Calculated properties

dimanganese boride (No. 140) was studied in v2-sregTM, where its mean density of states in a window of roughly ±0.4 eV centred on E_F equals 0.968 states/eV per atom. Within r²SCAN, AsHf2PV4 (No. 12) (superlattice with 2/2 periodicity) is found to have a mean density of states in a window of roughly ±0.4 eV centred on E_F of 0.537 states/eV per atom. Al2GaInMn4 (No. 123) (superlattice with 1/1 periodicity) was studied in r²SCAN, where its mean density of states in a window of roughly ±0.4 eV centred on E_F equals 0.615 states/eV per atom, its spin polarisation in the vicinity of the Fermi level equals -33.31 % and its maximum site-projected spin moment equals 3.459 Bohr magnetons. Ge2Po2STe (No. 2) (superlattice with 2/2 periodicity) was studied in rev-vdW-DF2, where its mean density of states in a window of roughly ±0.4 eV centred on E_F equals 0.378 states/eV per atom. AuSbSn4 (No. 166) was studied in HSE, where its mean density of states in a window of roughly ±0.4 eV centred on E_F equals 0.391 states/eV per atom. TaTi (No. 187) (superlattice with 3/3 periodicity) was studied in revTPSS, where its mean density of states in a window of roughly ±0.4 eV centred on E_F equals 1.396 states/eV per atom. GeNi6Si (No. 166) (superlattice with 2/2 periodicity) was studied in GGA-PBEsol, where its mean density of states in a window of roughly ±0.4 eV centred on E_F equals 0.655 states/eV per atom. tetragonal Mo2B (I4/mcm) was studied in r²SCAN, where its mean density of states in a window of roughly ±0.4 eV centred on E_F equals 0.607 states/eV per atom. Within AM05, In3Ir2 (No. 164) is found to have a mean density of states in a window of roughly ±0.4 eV centred on E_F of 0.550 states/eV per atom. 1T-PtSe2 (P-3m1) was studied in rev-vdW-DF2, where its mean density of states in a window of roughly ±0.4 eV centred on E_F equals 0.301 states/eV per atom, its Hill-averaged shear modulus G_H equals 36.60 GPa, its VRH-averaged elastic modulus E equals 90.95 GPa, its elastic tensor component C11 equals 176.1 GPa, its elastic tensor component C12 equals 58.41 GPa and its elastic tensor component C13 equals 36.77 GPa. Ir3La2NiP4 (No. 115) was studied in GGA-PBEsol, where its mean density of states in a window of roughly ±0.4 eV centred on E_F equals 0.551 states/eV per atom. niobium(IV) telluride (No. 187) was studied in DFT-LDA, where its mean density of states in a window of roughly ±0.4 eV centred on E_F equals 0.792 states/eV per atom.